Simulation summary

rhombohedral S2 Sb2 Se1 [No. 166] by r2SCAN+D3(BJ) => lowest optical phonon at the zone centre (negative if imaginary) 55.21 cm⁻¹
tetragonal La1 P1 Zn5 [No. 123] by DFT-HSE06 => density of states within about 0.2 eV of the Fermi level 0.418 states/eV per atom
rhombohedral Cd6 Se3 Te4 Zn1 [No. 160] by DFT-r2SCAN => hole mass (harmonic mean over directions) 0.278 m_e
tetragonal Ag2 As1 Cu1 Se4 [No. 82] by DFT-HSE06 => formation energy -0.19 eV per atom
tetragonal Pt4 Ta1 V3 [No. 139] by DFT-PBEsol => longitudinal speed of sound in a polycrystal 5.421 km/s, transverse speed of sound in a polycrystal 3.079 km/s, elastic Debye temperature 419.6 K
monoclinic Cs1 Pb2 Rb1 S1 Te2 [No. 8] by TPSS => volume 44.8 Å³ per atom
1T-SiTe2 [P-3m1], +1% uniaxial strain along [11-20] by HSE06+D3(BJ) => mean Fermi velocity 5.513 10⁵ m/s, energy relative to the unstrained cell 0.094 meV/atom, uniaxial stress, positive in tension 0.405 GPa
Rb2LiBi [Cmcm], +2% biaxial strain in the (001) plane by DFT-HSE06 (remark: without LO-TO splitting) => highest zone-center phonon 403 cm⁻¹
Ba2Au [Cmce] by DFT-HSE06 (remark: without LO-TO splitting) => highest zone-center phonon 83 cm⁻¹
CaZnSi2N4 [I-4] by DFT-HSE06 => theoretical band gap 4.03 eV
hcp Re [P63/mmc] by DFT-r2SCAN => lattice constant a 2.758 Å, lattice constant c 4.466 Å, density 21.02 g/cm³, mean distance to the nearest neighbour 2.742 Å, mean distance from Re to its 12 nearest neighbours 2.750 Å; vs experiment: a = 2.761, c = 4.458 Å (hcp, 293 K), density 21.02 g/cm³ (hcp, 293 K)
tetragonal Ba1 Cu2 Mg2 [No. 139] by DFT (LDA) => lowest optical phonon at the zone centre (negative if imaginary) 100.5 cm⁻¹